DFT results

*IrCl(CO)2 → *IrCl(CO) + *CO on Ir(111) (CO precoverage 3.9 nm⁻²) (slab area 1.03 × 10⁻¹⁴ cm² per cell) was studied in r2SCAN+rVV10//rev-vdW-DF2 (remark: the same calculation in rev-vdW-DF2 missed its lab check on clean surfaces' barriers; the barrier may be too high, as the path starts above the reactants' lowest state), where its reaction barrier measured from the adsorbed reactant equals 0.43 eV, its reverse activation barrier from the separately adsorbed products equals 0.62 eV and its TS energy shift, covered minus clean surface, gas-referenced equals 0.32 eV. the elementary step RuO3* → RuO2* + O* on C-covered Ru(0001) with 3.9 preadsorbed C atoms per nm² (slab area 1.02 × 10⁻¹⁴ cm² per cell) was studied in optB88-vdW//rev-vdW-DF2 (remark: the same calculation in rev-vdW-DF2 missed its lab check on clean surfaces' barriers; the layer rearranges into a higher form than its reference, and a lower one may exist; an adsorbed state may be short-lived; the search may have missed a lower arrangement of the layer), where its reaction barrier measured from the adsorbed reactant equals 0.11 eV. Within rev-vdW-DF2, CHCHO(ads) → C2H2(ads) + O(ads) on the Mo(110) surface (remark: this method missed its lab check) is found to have a reaction barrier measured from the adsorbed reactant of 0.04 eV. the reaction MoH2Cp2* → MoHCp2* + H* on Si-terminated tetragonal MoSi2(112) precovered with 15.7 Si per nm² (slab area 1.65 × 10⁻¹⁴ cm² per cell) was studied in r2SCAN+rVV10//rev-vdW-DF2 (remark: the same calculation in rev-vdW-DF2 missed its lab check on clean surfaces' barriers; the surface itself rearranges; the layer rearranges into a lower form than its reference; an adsorbed state may be short-lived; the barrier may be far too high, as the path may not begin at the reactant's lowest pose; the search may have missed a lower arrangement of the layer; the layer is metastable), where its reaction barrier measured from the adsorbed reactant equals 1.27 eV. the reaction Mo(N(CH3)2)(NH2)* → Mo(N(CH3)2)* + NH2* on Mo/N-terminated β-Mo2N(001) was studied in rev-vdW-DF2 (remark: this method missed its lab check), where its reaction barrier measured from the adsorbed reactant equals 1.07 eV. Within r2SCAN+rVV10//rev-vdW-DF2, the reaction CH3N(CH3)CHO* → CH3N(CH)CH3* + O* on Cu(111) (remark: the same calculation in rev-vdW-DF2 missed its lab check) is found to have a reaction barrier measured from the adsorbed reactant of 1.66 eV and a transition-state energy referenced to the vapour-phase reactant of 0.78 eV. the reaction RuCl* → Ru* + Cl* on Ru/Si-terminated CsCl-type RuSi(110) was studied in RPBE//rev-vdW-DF2, where its reaction barrier measured from the adsorbed reactant equals 0.96 eV. Within rev-vdW-DF2, SiHF2(ads) → SiF2(ads) + H(ads) on the Rh(111) surface (remark: this method missed its lab check; the saddle is mainly another motion than the bond's breaking) is found to have a reaction barrier measured from the adsorbed reactant of 0.01 eV.